Computed values

crystal & system & method & remark & ¹⁷O quadrupolar coupling constant C_Q [MHz] \\
\hline
InGaZnO$_4$ quenched into the amorphous state at 270 K ps⁻¹ & O atom (bonded to 3 Ga at 1.83 to 1.89 Å), quenched, defect-free, sample ID 5 & r2SCAN with semicore states & such values missed their lab check; a learned potential made the glass & 5.51 \\